Simulation summary

At the HSE06 level, a (110)-oriented film of HfPt2Au (approximately 12 Å thick) shows a density of states within about 0.2 eV of the Fermi level of 0.273 states/eV per atom. According to PBEsol, NiCu3Al3 (space group R3m) has a volume of 12.7 Å³ per atom. At the HSEsol level, BaAg2Ge2 (space group I4/mmm) shows a density of states within about 0.4 eV of the Fermi level of 0.305 states/eV per atom. At the PBEsol level, a (010)-oriented surface of BaCaZn (space group C2/m) (6.7 Å thick layer) shows a surface energy of 0.49 J/m². According to PBEsol, PrMnGe (space group P4/nmm) has a net magnetic moment of 1.38 μB per atom. At the vdW-DF3-opt1 level, the (110) surface of MgZrIrAl (space group F-43m) (9.0 Å film) (remark: doubtful: it includes the strain energy of another functional's geometry) shows a surface energy of 1.68 J/m². At the rVV10 level, a free-standing 2D crystal of MoSSe (space group R3m) (2-layer slab) shows a hole mass (harmonic mean over directions) of 0.795 m_e. At the PBEsol+DMFT level, a (010)-oriented surface of CoCrP2 (space group P21/m) (9.2 Å thick layer) shows a largest lasting moment of a d shell in the paramagnet of 1.480 μB and a largest instantaneous moment of a d shell of 2.410 μB.